cubic ZrPtCuAl (F-43m) was studied in rSCAN, where its average DOS within approximately ±0.2 eV of the Fermi level equals 0.339 states/eV per atom and its Fermi velocity averaged over the Fermi surface equals 3.855 10⁵ m/s. Within HSE06, tetragonal BaPd2Au4 (I4/mmm) is found to have an average DOS within approximately ±0.2 eV of the Fermi level of 0.233 states/eV per atom. Within r²SCAN, cubic PtIrAl2 (Fm-3m) is found to have an average DOS within approximately ±0.2 eV of the Fermi level of 0.581 states/eV per atom and a Fermi velocity averaged over the Fermi surface of 5.283 10⁵ m/s. ZrVW2N2 (Amm2) was studied in PBEsol, where its average DOS within approximately ±0.2 eV of the Fermi level equals 0.587 states/eV per atom, its direction-averaged Drude plasma frequency equals 3.589 eV and its (ρλ)_avg over directions equals 13.00 10⁻¹⁶ Ω m². Within PBEsol+SOC, cubic TiCu3 (Pm-3m) (same cell size and shape as TiPd3) is found to have an average DOS within approximately ±0.2 eV of the Fermi level of 1.455 states/eV per atom, a largest local spin magnetic moment μ_spin of 0.789 μB and a largest absolute orbital contribution to an atom's magnetic moment of 0.009 μB. Within LDA, rhombohedral Ge3Te4 (R-3m) (remark: doubtful) is found to have an average DOS within approximately ±0.2 eV of the Fermi level of 0.526 states/eV per atom. tetragonal Zr2PdCu (P4/mmm) was studied in MGGAC, where its average DOS within approximately ±0.2 eV of the Fermi level equals 1.081 states/eV per atom and its Fermi velocity averaged over the Fermi surface equals 3.196 10⁵ m/s. Within HISS, PdAu2Zn2 (R-3m) (-1.5% biaxial strain in the (0001) plane) is found to have an average DOS within approximately ±0.2 eV of the Fermi level of 0.160 states/eV per atom, an elastic strain energy of 5.443 meV/atom and an average in-plane stress (tensile positive) of -3.700 GPa.